Computed values

According to HSE, interstitial oxygen near the interface between amorphous ZrO2 and the underlying amorphous SiO2 (depth 0.4 Å in amorphous ZrO2 measured from interface 1, bonds to 1 O and 1 Zr in the +2 charge state and to 1 Si and 1 Zr in the -2 state) (remark: one site in one model; this method missed its lab check) has an isotropic O-17 hyperfine coupling constant of the atom with the largest spin density, charge state -1 of -51.0 MHz.